Task: estimate the r²SCAN on HSE06 geometries result for the La_Hf defect in HfZrO4 in Pc, monoclinic (polar orthorhombic phase, Hf and Zr in alternate (001) planes, charge 0, spin 1/2, about C1 symmetry, nucleus: Zr with 7 O at 2.03 to 2.27 Å, 2.27 Å from the atom with the most spin) (remark: a lower, rearranged state exists; the defect's images may have set the spin's place; the isotropic part lacks core polarization; in a test radical the isotropic part was over 25% off the all-electron value).
Answer: b(⁹¹Zr) (axial hf coupling, A∥ = a + 2b) -0.60 MHz

Q: What does DD-PBE0 on HSE06 geometries give for the Vac_Zr defect in monoclinic ZrO2 (charge -1, spin 1/2, about C1 symmetry, nucleus: Zr with 7 O at 2.03 to 2.29 Å, 3.13 Å from the atom with the most spin) (remark: the state is in doubt; the isotropic part lacks core polarization)?
A: The b(⁹¹Zr) (axial hf coupling, A∥ = a + 2b) is -0.68 MHz.